Simulation summary

crystal	symmetry	case	functional	result
WRuCoNi	No. 47	(001) plane strained biaxially by +2%	DFT (PBEsol)	calculated band gap E_g 0.0 eV
Sr₃NF₃	No. 11	-	MS1	CBM effective mass 0.49 m_0
TiIrZnAl	F-43m	-2% uniaxial strain along [111]	DFT (r2SCAN)	E_strain 5.946 meV per atom; uniaxial stress (+ tensile, − compressive) -6.640 GPa
OsGaTl	No. 107	-	r2SCAN+rVV10	volume 18 Å³ per atom
SnGe₂	No. 164	-	PET-MAD-S 1.6 (machine-learned potential)	ΔH_f 0.0 eV per atom
Mg₇HgO₈	No. 47	-	DD-r2SCANH	calculated smallest valence-to-conduction band gap at the same k-point 5.069 eV
BaSrMg₂SeS₃	No. 25	-	DFT-LDA	ΔH_f -1.8 eV per atom
Sn₂Zn₃O₅	No. 160	-	DFT (r2SCAN)	lowest zone-centre optic mode frequency (negative when imaginary) -33.35 cm-1